Formula & Space group & System & Method & Remark & Si-29 contact hyperfine constant [MHz] & Anisotropic ²⁹Si hyperfine constant b (A∥ = a + 2b) [MHz] \\
\hline
diamond cubic silicon & Fd-3m, no. 227 & substitutional Sn impurity adjacent to C in an interstitial position, charge -1, spin 1/2, about Cs symmetry, nucleus: Si with 3 Si at 2.34 to 2.37 Å and 1 Sn at 2.63 Å, 5.78 Å from the atom with the most spin & r2SCAN on HSE06 geometries & probably depends on the cell's size; the isotropic part lacks core polarization & -92.5 & -6.24 \\